Compound	Space group	Theory	Volume [Å³ per atom]
NbNiCu2	P4mm	DFT (PBEsol)	13